DFT results

| Compound | Space group | Theory | Rigidity modulus [GPa] | Tensile modulus [GPa] |
|---|---|---|---|---|
| hexagonal Cd<sub>3</sub>ZnTe<sub>4</sub> | P6<sub>3</sub>mc, hexagonal | r2SCAN+rVV10 | 15 | 41 |
| trigonal RbTi<sub>5</sub>N<sub>6</sub> | P-3m1, trigonal | r²SCAN | 129 | 321 |
| rhombohedral AgTaO<sub>3</sub> (silver tantalate) | R-3c, rhombohedral | r2SCAN+rVV10 | 79 | 210 |
| tetragonal Ra<sub>4</sub>Nb<sub>6</sub>O<sub>13</sub> | I4/mmm, tetragonal | PBEsol | 78 | 200 |
| NaBa7MnMo7O32 | P-4 | r2SCAN+rVV10 | 24 | 64 |
| cubic NiPtAl<sub>2</sub> | Fm-3m, cubic | r²SCAN | 55 | 150 |
| rhombohedral WP<sub>8</sub>O<sub>14</sub> | R-3m, rhombohedral | r²SCAN | 39 | 88 |
| monoclinic U<sub>3</sub>V<sub>2</sub>O<sub>11</sub>(SeO<sub>4</sub>)<sub>3</sub> | C2, monoclinic | r2SCAN+D4 | 16 | 39 |
| rhombohedral Ti<sub>2</sub>Al<sub>2</sub>N | R-3m, rhombohedral | r²SCAN | 77.5 | 197 |
| rhombohedral Lu<sub>3</sub>Bi(BO<sub>3</sub>)<sub>4</sub> | R3, rhombohedral | r²SCAN | 44 | 116 |
| 1T-titanium(IV) sulfide | - | r2SCAN+D4 | 29 | 70 |
| cubic Ho<sub>5</sub>Th<sub>3</sub>Os<sub>2</sub>Al<sub>2</sub> | F-43m, cubic | r²SCAN | 25.3 | 68.2 |
| monoclinic InMoAs<sub>22</sub>Te<sub>12</sub>Se<sub>24</sub> | Pm, monoclinic | r2SCAN+rVV10 | 18 | 45 |
| hexagonal KYAu<sub>4</sub> | P6/mmm, hexagonal | r²SCAN | 13 | 36 |
| B3ON2F | Pnma | r2SCAN+rVV10 | 36 | 91 |
| CsLa2Te3 | P63/mmc | r2SCAN+rVV10 | 18 | 46 |
| tetragonal Ti<sub>3</sub>In<sub>2</sub>Sn | P4/mmm, tetragonal | r²SCAN | 53 | 134 |
| orthorhombic YNiWO<sub>6</sub> | Pna2<sub>1</sub>, orthorhombic | r2SCAN+U | 90 | 230 |
| orthorhombic ScPt<sub>5</sub> | Cmmm, orthorhombic | r²SCAN | 84 | 226 |
| monoclinic Cs<sub>2</sub>Tl<sub>2</sub>Pb | C2/c, monoclinic | r²SCAN | 6 | 16 |
| orthorhombic CoPt<sub>3</sub>Sn<sub>4</sub> | Cmce, orthorhombic | r²SCAN | 49 | 130 |
| tetragonal Mg<sub>2</sub>TlIn<sub>5</sub>Si<sub>2</sub>As<sub>2</sub>P<sub>8</sub> | P-42<sub>1</sub>m, tetragonal | r²SCAN | 33 | 86 |
| Co5Ge | C2/m | r²SCAN | 72 | 191 |
| hexagonal CsRb<sub>3</sub>V<sub>4</sub>F<sub>12</sub> | P6<sub>3</sub>/mmc, hexagonal | r2SCAN+U | 15 | 40 |